r²SCAN+rVV10 run on Ga2GeSb (Amm2) finished: formation energy = -0.05 eV per atom
r²SCANh run on LaNbO4 (P21/c) finished: formation energy = -3.36 eV per atom
r²SCAN+U run on Cr(BF4)F2 (P-1) finished: formation energy = -3.01 eV per atom
r²SCAN+rVV10 run on Au2P11 (C2/m), no spin finished: density = 4.68 g/cm³, cohesive energy = 3.64 eV/atom, states at Fermi level = 0.024 per eV per atom
r²SCAN+U+rVV10 run on Ni2Fe6O9(TeO3)2 (R32) finished: shear modulus = 45 GPa, Young's modulus = 112 GPa
r2SCAN run on TiCrB4 (P6/mmm) finished: volume = 8.2 Å³ per atom
r2SCAN run on La3Au5Si2 (Cm) finished: formation energy = -0.83 eV per atom
r2SCAN run on VCu (Cmmm) finished: volume = 12.4 Å³ per atom
r2SCAN run on MgPtSn2 (P3m1) finished: magnetic moment = 0.00 μB per atom
r2SCAN run on Zn2Au2O3 (R-3m) finished: magnetic moment = 0.00 μB per atom
r²SCAN+rVV10 run on Y2Ni2S5 (R32) finished: density = 3.93 g/cm³, energy above competing phases = 117 meV/atom, cohesive energy = 5.22 eV/atom, states at Fermi level = 0.11 per eV per atom
r²SCAN+rVV10 run on BaSrAu2As2 (Pmma) finished: density = 8.27 g/cm³, energy above competing phases = 9 meV/atom, cohesive energy = 4.04 eV/atom, states at Fermi level = 0.03 per eV per atom
r2SCAN run on Cr3Co3C (Fd-3m) (remark: the magnetic order is undecided) finished: largest atomic moment = 2.14 μB, magnetisation = 0.74 T, size of the spin polarisation at Fermi level = 41 %, lead of parallel spins over the best other order = -47.9 meV per magnetic atom
r²SCAN+rVV10 run on In2AsN (I-42d) finished: formation energy = -0.15 eV per atom
r²SCAN+rVV10 run on Cu3InAlBi3 (P1) finished: density = 8.86 g/cm³, energy above competing phases = 36 meV/atom, cohesive energy = 3.38 eV/atom, states at Fermi level = 0.30 per eV per atom
r2SCAN run on TmCrGe (P-6) finished: formation energy = -0.64 eV per atom
r²SCAN+U run on NiHf2O5 (P2_1/c) finished: formation energy = -3.17 eV per atom
r2SCAN run on Cu2GaS3 (Cc) finished: shear modulus = 32 GPa, Young's modulus = 85 GPa
r2SCAN run on Mn3PtB (Pm-3m) finished: magnetic moment = 0.00 μB per atom
PBEsol run on CoNiPd4Si3 (Amm2) (remark: the magnetic order is undecided) finished: magnetic moment = 0.06 μB per atom
r²SCAN+U run on NiFe2O4 (C2/m) finished: density = 5.38 g/cm³, energy above competing phases = 54 meV/atom; vs lab value: NiFe2O4 (trevorite, Fd-3m): density = 5.37 g/cm³ (X-ray)
r²SCAN+U run on Y2CuFeO5 (Pmn2_1) finished: bulk modulus = 143 GPa
r2SCAN run on TaMo4C (P4/nmm) finished: density = 11.25 g/cm³, energy above competing phases = -12 meV/atom, cohesive energy = 6.59 eV/atom, states at Fermi level = 0.41 per eV per atom
r2SCAN run on RbBaHgSb (201) surface (P4/nmm) finished: surface energy = 0.35 J/m²
r2SCAN run on Hf2Ge (I4/mcm) finished: density = 12.39 g/cm³, cohesive energy = 6.25 eV/atom, states at Fermi level = 0.367 per eV per atom
r2SCAN run on Ba2GeSiP4 (P4_2/nnm) finished: computed least direct gap = 0.80 eV
r²SCAN+rVV10 run on ErY3Cu4Ge4 (P3m1) finished: density = 7.29 g/cm³, energy above competing phases = 1 meV/atom, states at Fermi level = 0.18 per eV per atom
r²SCAN+rVV10 run on FeTa2S6 (P-1), no spin finished: volume = 19.0 Å³ per atom
HSE06 run on SrCuS2O6 (P-1) finished: formation energy = -1.74 eV per atom
r2SCAN run on AlOsO4 (Cmmm) finished: formation energy = -1.99 eV per atom
r²SCAN+rVV10 run on HgSb2S (11-23) surface (R3m) (remark: perhaps lowered by a distortion) finished: surface energy = 0.35 J/m²
HSEsol run on K2NaSbCl6 (P21/c) finished: magnetic moment = 0.00 μB per atom